Computed values

formula  space group  method  result
Cs4AgCl5  C2  r²SCAN+rVV10  magnetic moment per atom 0.00 μB per atom
K2Sn2S5  C2/c  r²SCAN  V/N 26.9 Å³/atom